Computed values

compound & system & method & remark & result \\
\hline
F(ads) on Mo(321) predosed with B to 23.4 atoms per nm² & 1.11 nm² surface supercell & rev-vdW-DF2 & this method missed its lab check on clean surfaces; the surface itself rearranges; the layer rearranges into a lower form than its reference & adsorption energy (negative if bound) -4.98 eV; change in adsorption energy from the clean surface (positive if weaker) 0.83 eV \\
acetylacetone (enol) adsorbed on α-quartz SiO2(0001) with 9.7 geminal silanols per nm² & coverage 0.70 × 10¹⁴ cm⁻², molecular state & ωB97M-V//r2SCAN+rVV10 & the same calculation in r2SCAN+rVV10 missed its lab check & adsorption energy (negative if bound) -0.65 eV \\
InMe3 adsorbed on Si(100)-(2×1), with one Cl on each dimer atom & coverage 0.85 × 10¹⁴ cm⁻², molecular state & RPBE-D3//r2SCAN+rVV10 & not checked against measurements; at best metastable, as a reacted form is lower in r2SCAN+rVV10 & adsorption energy (negative if bound) -0.34 eV \\
tBuOH adsorbed on bare monoclinic HfO2(-111) & coverage 0.76 × 10¹⁴ cm⁻², molecular state & r2SCAN+rVV10 & at best metastable, as a reacted form is lower in r2SCAN+rVV10 & adsorption energy (negative if bound) -1.70 eV \\
HfCl4 adsorbed on bare amorphous Al2O3 & coverage 0.90 per nm², intact & RPBE-D3//r2SCAN+rVV10 & not checked against measurements; one small patch, and a learned potential made the glass; at best metastable, as a reacted form is lower in r2SCAN+rVV10 & adsorption energy (negative if bound) -2.42 eV \\
SO$_{2}$ on Ru(0001) with one hcp-hollow O per four surface Ru atoms in a (2×2) arrangement & coverage 0.99 × 10¹⁴ cm⁻², molecular state & vdW-DF2 & not checked against measurements & adsorption energy (negative if bound) -0.92 eV \\
atomic F adsorbed on chlorinated rutile TiO2(110), with 2.6 terminal Cl and 2.6 bridging Cl per nm² & surface coverage 0.87 /nm² & r2SCAN+rVV10 & not checked against measurements; depends on the slab's thickness; a bond of the surface opens & adsorption energy (negative if bound) -3.36 eV; adsorption energy (against half a free F2 molecule) -2.50 eV \\